formula	symmetry	case	functional	vacuum work function [eV]
ZrNb2C3	P4/nmm	(110) facet	DFT-r2SCAN	3.5